{"compound": "PtNi2Pb", "space_group": "I-4m2, #119", "system": "lattice fixed to that of PtNi2Ga", "method": "DFT-PBEsol", "density of states within about 0.2 eV of the Fermi level [states/eV per atom]": 0.460, "mean Fermi velocity [10⁵ m/s]": 5.455, "largest spin moment on one atom [μB]": 0.000}
{"compound": "TiMn2", "space_group": "I4/mmm, #139", "method": "WC", "density of states within about 0.2 eV of the Fermi level [states/eV per atom]": 0.858, "mean Fermi velocity [10⁵ m/s]": 2.828}
{"compound": "In3AlSe6", "space_group": "R3", "system": "+1.5% biaxial strain in the (0001) plane, other dimensions held", "method": "r²SCAN-L", "density of states within about 0.2 eV of the Fermi level [states/eV per atom]": 0.140}
{"compound": "HfMo2N2", "space_group": "Immm, #71", "system": "lattice fixed to that of HfTi2N2", "method": "DFT-PBEsol", "density of states within about 0.2 eV of the Fermi level [states/eV per atom]": 0.446, "Drude plasma energy (mean over directions) [eV]": 3.945, "resistivity times mean free path, ρλ (mean over directions) [10⁻¹⁶ Ω m²]": 13.82}
{"compound": "Hf3VP4", "space_group": "P3m1, #156", "method": "PBEsol+SOC", "density of states within about 0.2 eV of the Fermi level [states/eV per atom]": 0.568, "largest spin moment on one atom [μB]": 0.542, "largest orbital moment on one atom, in size [μB]": 0.028}
{"compound": "TaMoSi", "space_group": "Ima2, #46", "method": "DFT-r2SCAN", "density of states within about 0.2 eV of the Fermi level [states/eV per atom]": 0.717, "Drude plasma energy (mean over directions) [eV]": 3.743, "resistivity times mean free path, ρλ (mean over directions) [10⁻¹⁶ Ω m²]": 12.14}
{"compound": "FeRh3Al2", "space_group": "P4/mmm, #123", "system": "uniaxial strain ∥ [100]: +3%, transverse dimensions constant", "method": "DFT (LDA)", "density of states within about 0.2 eV of the Fermi level [states/eV per atom]": 0.593, "spin polarisation near the Fermi level [%]": -62.15, "largest spin moment on one atom [μB]": 3.063}
{"compound": "LaYSnSe", "space_group": "R3m", "method": "OFR2", "density of states within about 0.2 eV of the Fermi level [states/eV per atom]": 0.361, "mean Fermi velocity [10⁵ m/s]": 3.894}
{"compound": "L12 Ni3Ga", "method": "r²SCAN+rVV10", "density of states within about 0.2 eV of the Fermi level [states/eV per atom]": 0.598, "mean Fermi velocity [10⁵ m/s]": 3.037, "spin polarisation near the Fermi level [%]": -62.21, "largest spin moment on one atom [μB]": 0.345}
{"compound": "WTiSi2", "space_group": "P2_1/m, #11", "method": "optB88-vdW", "density of states within about 0.2 eV of the Fermi level [states/eV per atom]": 0.540}
{"compound": "HfPd6Cd", "space_group": "P4/mmm", "method": "AM05", "density of states within about 0.2 eV of the Fermi level [states/eV per atom]": 0.740}
{"compound": "ZnNiP", "space_group": "P4/nmm, #129", "method": "DFT (LDA)", "density of states within about 0.2 eV of the Fermi level [states/eV per atom]": 0.412}
{"compound": "Pt2Al3", "space_group": "I4/mmm", "system": "on the lattice of Ru2Al3", "method": "DFT-r2SCAN", "density of states within about 0.2 eV of the Fermi level [states/eV per atom]": 0.207, "Drude plasma energy (mean over directions) [eV]": 6.341, "Drude plasma energy (in the basal plane) [eV]": 6.736, "Drude plasma energy (along c) [eV]": 5.467, "resistivity times mean free path, ρλ (mean over directions) [10⁻¹⁶ Ω m²]": 12.85, "resistivity times mean free path, ρλ (in the basal plane) [10⁻¹⁶ Ω m²]": 11.87}
{"compound": "CaZrTiPt2", "space_group": "I-4m2, #119", "method": "SCAN+rVV10", "density of states within about 0.2 eV of the Fermi level [states/eV per atom]": 0.499}
{"compound": "Sc3Rh2Ag", "space_group": "P4/mmm, #123", "method": "rev-vdW-DF2", "remark": "doubtful", "density of states within about 0.2 eV of the Fermi level [states/eV per atom]": 0.556}
{"compound": "K3NaN4Br2", "space_group": "Cm, #8", "method": "r²SCAN+SOC", "density of states within about 0.2 eV of the Fermi level [states/eV per atom]": 0.549}
{"compound": "Rh2ZnIn", "space_group": "P4/mmm", "method": "DFT (LDA)", "density of states within about 0.2 eV of the Fermi level [states/eV per atom]": 0.332, "mean Fermi velocity [10⁵ m/s]": 5.920}
{"compound": "Ni3Al (trinickel aluminide)", "space_group": "Fm-3m, #225", "method": "DFT-r2SCAN", "density of states within about 0.2 eV of the Fermi level [states/eV per atom]": 0.698, "mean Fermi velocity [10⁵ m/s]": 3.069}
{"compound": "Nb5Pd", "space_group": "Cmmm", "system": "-1% biaxial strain in the (010) plane", "method": "optPBE-vdW", "density of states within about 0.2 eV of the Fermi level [states/eV per atom]": 0.912, "energy relative to the unstrained cell [meV/atom]": 3.216, "mean in-plane stress, positive in tension [GPa]": -2.527}
{"compound": "Co2RuSi2", "space_group": "I4/mmm", "system": "-1% biaxial strain in the (001) plane", "method": "DFT-HSE06", "density of states within about 0.2 eV of the Fermi level [states/eV per atom]": 0.539, "energy relative to the unstrained cell [meV/atom]": 2.071, "mean in-plane stress, positive in tension [GPa]": -2.774}
{"compound": "η-AuSn4", "space_group": "Ccce, #68", "system": "uniaxial strain ∥ [001]: +1.6%, transverse dimensions constant", "method": "DFT-PBEsol", "density of states within about 0.2 eV of the Fermi level [states/eV per atom]": 0.456, "energy relative to the unstrained cell [meV/atom]": 1.767, "uniaxial stress, positive in tension [GPa]": 1.439}
{"compound": "Pt3Cd2", "space_group": "P-3m1, #164", "method": "DFT-HSE06", "density of states within about 0.2 eV of the Fermi level [states/eV per atom]": 0.435}
{"compound": "V4AuGa", "space_group": "Cmmm, #65", "method": "DFT-PBEsol", "density of states within about 0.2 eV of the Fermi level [states/eV per atom]": 1.183, "shear modulus (Hill average) [GPa]": 60.00, "Young's modulus (Hill average) [GPa]": 162.5, "Drude plasma energy (mean over directions) [eV]": 3.486, "resistivity times mean free path, ρλ (mean over directions) [10⁻¹⁶ Ω m²]": 9.888, "Poisson's ratio (Hill average)": 0.354}
{"compound": "ScAgCd2", "space_group": "Fm-3m, #225", "system": "biaxially strained by +0.8% in the (111) plane", "method": "HSEsol", "density of states within about 0.2 eV of the Fermi level [states/eV per atom]": 0.376, "mean Fermi velocity [10⁵ m/s]": 6.788, "energy relative to the unstrained cell [meV/atom]": 1.441, "mean in-plane stress, positive in tension [GPa]": 1.484}